First-principles data

At the r2SCAN level, Ti3Cu2Zn3 (Immm) shows a C11 of 173 GPa, a C12 of 90.2 GPa, a C13 of 113 GPa, a C22 of 179 GPa, a C23 of 96.8 GPa and a C33 of 170 GPa.
According to r2SCAN, Pt6Cu5Sn (Immm) has a tin electric field gradient (Vzz) of -6.53 ×10²¹ V/m² and an asymmetry parameter of the electric field gradient at Sn of 0.54.